LuYRh4B4 (#22) / DFT (r2SCAN) / magnetization M: 0.00 μB per atom